* WHfN2 (P-6): PBE average DOS within approximately ±0.4 eV of the Fermi level 0.160 states/eV per atom